Simulation summary

When TiSiTe2 (Pmm2) is calculated with rev-vdW-DF2, the E_f is -0.20 eV atom⁻¹.
We ran MACE-MPA-0 (machine-learned potential) on Co2Pt2PbGe (P-6m2) and found that its E_f is 0.17 eV atom⁻¹.
We ran PET-MAD-S 1.6 (machine-learned potential) on Au2PbSb2 (Cmcm) and found that its E_f is 0.20 eV atom⁻¹.
We ran rev-vdW-DF2 on CdCu3S4 (P4mm) and found that its E_f is -0.11 eV atom⁻¹.